DFT results

## in-plane C diffusion at the Ir(111)/TiN(111) coincidence interface (Ti-terminated TiN), 16:13 surface unit cells, twist angle 13.9°, in-plane strain in TiN of 0.8% and 0.8%
RPBE results
remark: the same calculation in r2SCAN missed its lab check; an idealized interface
energy of the interstitial C above the most stable state of C there: 0.00 eV